First-principles data

| formula | space group | system | theory | result |
|---|---|---|---|---|
| monoclinic ZnInGaTe2Se2 | C2 | electron carriers | r²SCAN with spin–orbit coupling | S (900 K, doping 1e+18 cm⁻³) -502 μV/K; S (900 K, doping 1e+19 cm⁻³) -308 μV/K; S (900 K, doping 1e+20 cm⁻³) -140 μV/K |
| orthorhombic perovskite potassium niobate | - | mobile holes (h⁺) | r²SCAN with spin–orbit coupling | S (900 K, doping 1e+18 cm⁻³) 835 μV/K; S (900 K, doping 1e+19 cm⁻³) 637 μV/K; S (900 K, doping 1e+20 cm⁻³) 439 μV/K; S (900 K, doping 1e+21 cm⁻³) 243 μV/K |